Calculated properties

1. tetragonal RbMg4P3 (rubidium magnesium phosphide) (P4/mmm, #123): r²SCAN+rVV10 V/N 24 Å3/atom
2. orthorhombic LiMnVO4 (lithium manganese vanadium oxide) (Cmcm, #63): r²SCAN+U, with HSE06's ε∞ maximum phonon frequency ω_max at Γ (with NAC) 936 cm^-1
3. In4AsP3 (Amm2): r²SCAN+rVV10 magnetic moment 0.0 Bohr magnetons per atom
4. cubic TiIrBe2 intermetallic (Fm-3m, #225), (110)-oriented surface: r²SCAN vacuum work function 4.8 eV